DFT results

Crystal; Case; Functional; Distance between the Ni and C atoms of the bond being broken [Å]; Mayer bond order (MBO) of the Ni–C bond being broken; Distance between the H and O atoms of the bond being broken [Å]; Mayer bond order (MBO) of the H–O bond being broken; Ni···O separation in the nascent bond [Å]; Ni–O Mayer bond order (forming bond)
transition state of the gas-phase protolysis Ni(EtCp)2 + HCOOH → Ni(EtCp)(HCOO) + EtCpH; "triplet path; EtCpH: 1-ethylcyclopentadiene"; ωB97X-D3(BJ); 2.25; 0.83; 1.24; 0.43; 2.03; 0.43